First-principles data

We ran r²SCAN on HfNiP [Pnma] and found that its states at the Fermi level per eV per atom of its element (Hf 5d) is 0.67, its states at the Fermi level per eV per atom of its element (Ni 3d) is 0.44 and its states at the Fermi level per eV per atom of its element (P 3p) is 0.10. We ran r²SCAN on InZrAg2 [Fm-3m] and found that its electrons per atom (filled shells, Ag 4d) is 9.7, its band centre from the Fermi level (filled shells, Ag 4d) is -5.80 eV, its electrons per atom (filled shells, Zr 4d) is 3.2, its band centre from the Fermi level (filled shells, Zr 4d) is -2.46 eV, its electrons per atom (filled shells, In 5s) is 1.2 and its band centre from the Fermi level (filled shells, In 5s) is -6.79 eV.